DFT results

Crystal & System & Functional & Isotropic ¹¹B hyperfine coupling constant [MHz] & b(¹¹B) (A∥ = a + 2b) [MHz] & Boron-11 quadrupole coupling constant (QCC) [MHz] & Voronoi spin population of the atom [electrons] \\
\hline
h-boron nitride & complex of a H interstitial and N on the B site, at the measured lattice, charge -2, spin 1/2, about C1 symmetry, nucleus: B with 4 N at 1.53 to 1.56 Å, 1.56 Å from the atom with the most spin & PBEsol on HSE06 geometries & -9.13 & 1.90 & 0.68 & 0.004 \\